Calculated properties

crystal & system & theory & remark & result \\
\hline
bare β-Si3N4(0001) & C atom (bonded to H and 2 C; C-C 1.38 to 1.42 Å) of intact adsorbed HfCp(NMe2)3, coverage 0.67 per nm² & r²SCAN ΔSCF on r²SCAN+rVV10 geometries & not checked against measurements; the surface is metastable, as it has a lower form; partly dissociated, with a bond stretched by over 18%; at best metastable, as a reacted form is lower; less sure, as electrons probably drifted into a level that the hole pulls down & C 1s binding energy shift relative to C bonded to H, 2 C and Hf in gas-phase HfCp(NMe2)3 0.47 eV; C 1s final-state (relaxation) shift relative to C bonded to H, 2 C and Hf in gas-phase CpHf(NMe2)3 -1.18 eV \\
pristine Cu$_2$O(111) & C atom (in C8H21N2Si; bonded to 3 H and C; one of 5 alike) of reacted SiH2(NHtBu)2 (split into C8H21N2Si (on Cu and O) and OH (with O from the slab, with no bond to the surface)), surface coverage 0.81 nm⁻² & r²SCAN ΔSCF on r²SCAN+rVV10 geometries & not checked against measurements; another termination may be more stable; the surface is metastable, as it has a lower form; includes a rearrangement of the slab; other products may be lower & core-level C 1s binding-energy shift (relative to C bonded to 3 H and C in gaseous SiH2(NHtBu)2) -0.40 eV; initial-state part of the C 1s shift (relative to C bonded to 3 H and C in gaseous SiH2(NHtBu)2) 1.35 eV; final-state (screening) part of the C 1s shift (relative to C bonded to 3 H and C in gaseous SiH2(NHtBu)2) -1.75 eV \\
silicon (100) surface in the 2×1 reconstruction with one bromine atom bonded to each dimer atom & C atom (in CH3AlCl; bonded to 3 H and Al) of reacted AlMe2Cl (split into CH3AlBrCl (with Br from the slab, with no bond to the surface) and CH3 (on Si)), surface coverage 0.85 nm⁻² & HSE06 ΔSCF on r²SCAN+rVV10 geometries & not checked against measurements; other products may be lower & C 1s binding energy shift relative to C bonded to 3 H and Al in gas-phase AlMe2Cl -1.52 eV \\
clean (111) surface of aluminum & C atom (in C2H5; bonded to 3 H and C; one of 2 alike) of the adsorbed product of the step ZnEt* → Zn* + Et* (earlier: ZnEt2 dissociates at its bond to Et), surface coverage 0.91 nm⁻² & r²SCAN ΔSCF on r²SCAN+rVV10 geometries & not checked against measurements; the product may have lower forms & C 1s CLS (reference: C bonded to 3 H and C in gas-phase Et2Zn, work function φ of the adsorbate-free surface added) -1.81 eV; initial-state part of the C 1s shift (relative to C bonded to 3 H and C in gaseous ZnEt2, after adding the adsorbate-free surface's work function) 0.23 eV; final-state (screening) part of the C 1s shift (relative to C bonded to 3 H and C in gaseous ZnEt2, after adding the adsorbate-free surface's work function) -2.04 eV \\